[r²SCAN] interstitial hydrogen in amorphous indium tin oxide (In:Sn = 1:1), E_F at the CBM, referenced to ½H2 (remark: a learned potential made the glass; not checked against measurements; some of its traps are shallow in r2SCAN, and may ionise in a larger cell): standard deviation over sites of the formation energy (charge -1) = 0.29 eV
[HISS] interstitial hydrogen in amorphous indium scandium oxide (In:Sc = 5:1), E_F at the CBM, referenced to ½H2 (remark: a learned potential made the glass; not checked against measurements): standard deviation over sites of the formation energy (charge +1) = 0.11 eV, standard deviation over sites of the formation energy (charge -1, counting only the hydride at -1) = 0.38 eV
[r²SCAN] interstitial hydrogen in amorphous indium magnesium oxide (In:Mg = 5:1), E_F at the CBM, referenced to ½H2 (remark: a learned potential made the glass; not checked against measurements): standard deviation over sites of the formation energy (charge +1) = 0.20 eV, standard deviation over sites of the formation energy (charge -1, counting only the hydride at -1) = 0.33 eV
[HSE06 (relaxed in HSE06)] H_O in a-InLaO (In:La = 5:1), Fermi level at the conduction-band minimum, relative to ½O2 and ½H2 (remark: a learned potential made the glass; not checked against measurements; some of its traps are shallow in r2SCAN, and may ionise in a larger cell): standard deviation over sites of the formation energy (charge -1) = 0.66 eV